DFT results

When LaGd₄Y₃O₈Te₂F₄ (P4mm) (gap: HSE06, wavelength: 193, period: 100, width: 30, height: 150) is calculated with r2SCAN with the gap of HSE06, with independent particles, the optical constant n of the film at a wavelength of 193 nm is 2.18 and the film k at 193 nm is 1.16.